Formula; Symmetry; Case; Theory; Result
BaMnWO₆; P312; neutral interstitial He (Heᵢ), 27-atom simulation cell, with respect to the elemental phases; HSE06 hybrid DFT; E_form 0.43 eV
ordered Cd₀.₈Zn₀.₂Te; Cm; -; r2SCAN meta-GGA; direction-averaged hole mass mh (harmonic mean) 0.213 mₑ